PET-MAD-S 1.6 (machine-learned potential) predicts that W6AlSiC4 (P-6m2, No. 187) has a heat of formation of 0.10 eV atom⁻¹.

GGA-PBEsol gives scandium aluminate (ScAlO3) (R3c, No. 161) a heat of formation of -3.31 eV atom⁻¹.

r2SCAN+D3(BJ) gives MgZnO2 (P3m1) (P3m1 order with 17% unlike pairs) (remark: doubtful: it includes the strain energy of another functional's geometry) a heat of formation of -2.26 eV atom⁻¹.

WC predicts that tungsten triselenide (WSe3) (P21/c, No. 14) (remark: doubtful: it includes the strain energy of another functional's geometry) has a heat of formation of -0.08 eV atom⁻¹.